Simulation summary

The reaction triazole → C2H2N3* + H* (by N-H scission; triazole = 1,2,4-triazole) on bare Cu(111) (0.88 nm² cell) was studied in r²SCAN+rVV10, where its N–H separation at the saddle point for the bond that breaks equals 1.47 angstrom, its lower bound on the magnitude of the imaginary vibrational frequency at the transition state equals 1261 1/cm and its ZPE correction to ETS (reference: separated reactants) equals -0.21 eV.